First-principles data

crystal  space group  functional  remark  formation energy [eV/atom]  measured
Nb5Te4  I4/m  PET-OMat-S (machine-learned potential)  -  -0.37  -
Al2TeO6  P42/mnm  DFT (PBE)  -  -2.07  -
NbTiSr2O6  P4/mmm  DFT-LDA  doubtful: it includes the strain energy of another functional's geometry  -3.41  -
ZrWS2Se2  Pm  optB88-vdW  doubtful: it includes the strain energy of another functional's geometry  -0.99  -
Pb2CGe  Cm  SevenNet-l3i5 (machine-learned potential)  -  0.94  -
Sn3S2Se4  R3  PBE+D3(BJ)  -  -0.41  -
In2BSb3  I-4m2  PET-OMat-S (machine-learned potential)  -  0.26  -
10H-ZnS  -  DFT (PBE)  doubtful: it includes the strain energy of another functional's geometry  -0.81  ZnS (zinc blende, F-43m): formation enthalpy -49.2 kcal/mol (298 K)
PtTiSi  Pnma  SCAN  doubtful: it includes the strain energy of another functional's geometry  -1.20  -
TiPdSi4  Amm2  DFT (PBE)  doubtful: it includes the strain energy of another functional's geometry  -0.16  -
InB2Sb3  Fmm2  r2SCAN+rVV10  -  0.70  -
Al2WTi  Pmmm  MACE-MPA-0 (machine-learned potential)  -  -0.25  -
A-Gd2O3  -  DFT (PBE)  -  -3.41  Gd2O3 (Ia-3): formation enthalpy -434 kcal/mol (298 K)
GeSi3O8  P312  MACE-MPA-0 (machine-learned potential)  -  -2.67  -
Al2GaP2As  Imm2  MACE-MPA-0 (machine-learned potential)  -  -0.52  -
AlIn4PAs4  Cm  SevenNet-l3i5 (machine-learned potential)  -  -0.29  -